{"compound": "GeSi3O8", "space_group": "P-4", "system": "Al-on-Si substitution (AlSi) (site 2 of 2), 1 of 6 replaced", "method": "r2SCAN", "remark": "doubtful: it includes the strain energy of another functional's geometry", "energy of substitution [eV]": 2.74}
{"compound": "cubic Laves phase HfZn2", "system": "Mo-on-Hf substitution (MoHf), 1 of 8 replaced", "method": "PET-OMat-S (machine-learned potential)", "energy of substitution [eV]": 0.57}
{"compound": "MgCdZn4O6", "space_group": "Pmm2", "system": "Mn substituting for Zn (site 2 of 2), 1 in 8", "method": "PBEsol", "energy of substitution [eV]": 0.38}
{"compound": "GeSiO4", "space_group": "P-421m", "system": "Sn-on-Ge substitution (SnGe), 1 of 4 replaced", "method": "r2SCAN", "remark": "doubtful", "energy of substitution [eV]": 0.92}
{"compound": "TaSiAs", "space_group": "P4/nmm", "system": "Mn-on-Ta substitution (MnTa), 1 of 8 replaced", "method": "PBEsol", "energy of substitution [eV]": 1.70}
{"compound": "Ca4GeN4", "space_group": "P21/c", "system": "Al-on-Ge substitution (AlGe), 1 of 4 replaced", "method": "MACE-MPA-0 (machine-learned potential)", "energy of substitution [eV]": -1.23}
{"compound": "anatase-type ZrO2", "space_group": "I41/amd", "system": "La-on-Zr substitution (LaZr), 1 of 18 replaced", "method": "r2SCAN+D3(BJ)-ATM", "remark": "doubtful: it includes the strain energy of another functional's geometry", "energy of substitution [eV]": 4.20}
{"compound": "CaAu2Cd", "space_group": "Fm-3m", "system": "Li-on-Au substitution (LiAu), 1 of 16 replaced", "method": "PET-OMat-S (machine-learned potential)", "energy of substitution [eV]": 0.43}
{"compound": "CdZn5STe5", "space_group": "P3m1", "system": "In-on-Cd substitution (InCd), 1 of 4 replaced", "method": "r2SCAN+D3(BJ)-ATM", "remark": "doubtful: it includes the strain energy of another functional's geometry", "energy of substitution [eV]": 0.96}
{"compound": "Ni4GeSi3", "space_group": "Pm", "system": "Co-on-Si substitution (CoSi) (site 1 of 3), 1 of 12 replaced", "method": "MACE-MPA-0 (machine-learned potential)", "energy of substitution [eV]": 1.85}
{"compound": "SiO2", "space_group": "P1", "system": "Ge substituting for Si (site 2 of 4), 1 in 8", "method": "PBE", "remark": "doubtful", "energy of substitution [eV]": 3.49}
{"compound": "CsAgBr2", "space_group": "P21/m", "system": "S-on-Br substitution (SBr) (4-fold site), 1 of 16 replaced", "method": "BLYP", "remark": "doubtful: it includes the strain energy of another functional's geometry", "energy of substitution [eV]": 1.67}
{"compound": "NaAuTe", "space_group": "P63/mmc", "system": "Sb-on-Te substitution (SbTe), 1 of 8 replaced", "method": "MACE-MPA-0 (machine-learned potential)", "energy of substitution [eV]": 0.60}
{"compound": "WTiSe2Te2", "space_group": "P-6m2", "system": "S-on-Te substitution (STe), 1 of 8 replaced", "method": "optB88-vdW", "remark": "doubtful: it includes the strain energy of another functional's geometry", "energy of substitution [eV]": -1.57}
{"compound": "Sc3InN4", "space_group": "R-3m", "system": "Pb substituting for In, 1 in 4", "method": "PET-OMAD-S (machine-learned potential)", "energy of substitution [eV]": 2.30}
{"compound": "Na2Cu2TeO6", "space_group": "C2/m", "system": "vanadium-on-Te substitution, 1 of 4 replaced", "method": "r2SCAN", "remark": "doubtful: it includes the strain energy of another functional's geometry", "energy of substitution [eV]": -3.08}
{"compound": "Mg2SnPCl3", "space_group": "P4/mmm", "system": "S-on-P substitution (SP), 1 of 4 replaced", "method": "MACE-MPA-0 (machine-learned potential)", "energy of substitution [eV]": -0.93}
{"compound": "Ti2TaVSi4", "space_group": "Pmm2", "system": "Pb-on-vanadium substitution (Pb_V), 1 of 4 replaced", "method": "r2SCAN", "energy of substitution [eV]": 3.05}
{"compound": "NdBi2O4Br", "space_group": "P4/mmm", "system": "Pb-on-Bi substitution (PbBi), 1 of 8 replaced", "method": "PBEsol", "energy of substitution [eV]": -0.07}
{"compound": "YSc2N3", "space_group": "P2/m", "system": "C-on-N substitution (CN) (site 4 of 4), 1 of 12 replaced", "method": "MACE-MPA-0+D3(BJ) (machine-learned potential)", "energy of substitution [eV]": 3.58}
{"compound": "PbF2", "space_group": "R-3m", "system": "S-on-F substitution (SF), -3% biaxial strain in the (111) plane, 1/16 doping", "method": "SevenNet-0 (machine-learned potential)", "energy of substitution [eV]": 4.31}
{"compound": "W3MoSi8", "space_group": "Pmmm", "system": "Ge-on-Si substitution (GeSi) (next to 5 Si and 5 W), 1 of 16 replaced", "method": "r2SCAN", "remark": "doubtful: it includes the strain energy of another functional's geometry", "energy of substitution [eV]": 0.81}
{"compound": "W2Se3Te", "space_group": "Cm", "system": "Ta substituting for W (site 1 of 3), 1 in 8", "method": "LDA", "remark": "doubtful: it includes the strain energy of another functional's geometry", "energy of substitution [eV]": -0.79}
{"compound": "CaSnSiO5", "space_group": "C2/c", "system": "Ge-on-Si substitution (GeSi), 1 of 4 replaced", "method": "RPBE", "remark": "doubtful: it includes the strain energy of another functional's geometry", "energy of substitution [eV]": 3.60}